Calculated properties

LDA predicts that an orthorhombic Pt2GeSn(100) slab (Pmmn) (slab thickness = 7.9 Å) (remark: doubtful) has a mean density of states in a window of roughly ±0.2 eV centred on E_F of 0.486 states/eV per atom.

PBEsol gives an orthorhombic NiTeO4(110) slab (Imma) (slab thickness = 8.5 Å) (remark: not the ground state; doubtful: the cell isn't fully relaxed) an E_vac − E_VBM of 5.66 eV.

PBEsol predicts that a rock-salt gallium telluride(001) slab (slab thickness = 11.6 Å) has a surface energy per unit area of 0.26 J m-2.

r2SCAN predicts that a tetragonal AgCu2(110) slab (I4/mmm) (slab thickness = 3.8 Å) has a mean distance to the closest neighbouring atom of 2.457 angstrom, a film thickness measured between the outermost atomic centers of 2.119 angstrom and a minimum interatomic distance of 2.352 angstrom.